First-principles data

Sc₂Rh₅P₂ (space group P4/mmm, tetragonal) by r2SCAN+rVV10 -> ratio of the second-greatest to the greatest of the three principal plasma energies 1, share of sunlight that a flat surface absorbs 40 %, transmittance of daylight through a film 10 nm thick 22 %, plasmonic quality −ε1/ε2 at 633 nm 0.29, reflectance at 633 nm 64 %, contrast of the reflectance between polarisations at 633 nm 4 points
TaSb₃O₈ (space group P1̄, triclinic) by r²SCAN -> bulk modulus 86 GPa
Bi₂MgSnO₆ (space group P2₁/c, monoclinic) by r2SCAN+rVV10 -> energy of formation -1.85 eV per atom
Ta₈Os (space group R3̄, rhombohedral), (112̄0) surface plane by r2SCAN+rVV10 -> work function 4.05 eV
Ag₂Cu₂O₃ (space group I4₁/amd, tetragonal), (101) surface plane by r²SCAN -> surface energy 0.82 J/m²
Bi₃Mo₂SbO₁₂ (space group P1, triclinic) by r2SCAN, without spin-orbit coupling, at 300 K -> density-of-states mass of the electrons 2.74 mₑ, density-of-states mass of the holes 4.87 mₑ
Er₃Fe₅O₁₂ garnet, gap: own, wavelength: 193, period: 100, width: 30, height: 150 by Meep, on r2SCAN -> wire-grid extinction ratio at 193 nm 19.7 dB, wire-grid transmittance at 193 nm 32 %
chalcopyrite MgSnP₂ by derived from AMSET without the carriers' screening of phonons (r2SCAN's bands fitted to HSE06's, with spin-orbit coupling), and from the phonons' Boltzmann equation (r2SCAN+rVV10) -> peak figure of merit with holes at 600 K for the lattice scaled from 300 K 0.163
Sr₅In₂Bi₆ (space group Pbam, orthorhombic) by r2SCAN+rVV10 -> volume 35.5 Å³ per atom
barium trisulfide (space group P4̄2₁m, tetragonal), (101) surface plane by r2SCAN+rVV10 -> surface energy 0.51 J/m²
AgCd₂AlTe₄ (space group I4̄, tetragonal) by r2SCAN+rVV10 -> volume 32.4 Å³ per atom
NaHg₂In₂ (space group I4/mmm, tetragonal), (112) surface plane by r²SCAN -> work function 3.72 eV